When F_C in diamond (carbon) (net charge: -1, number of unpaired electrons: 2) is calculated with GGA-PBEsol (remark: from a small supercell, whose images affect the defect strongly), the distance from F to C (the nearest C) is 1.35 Å, the stretching force constant between F and C (the nearest C) is 24.1 eV/Å², the distance from F to C (the 2nd to 4th nearest C) is 2.00 Å and the stretching force constant between F and C (the 2nd to 4th nearest C) is 8.1 eV/Å².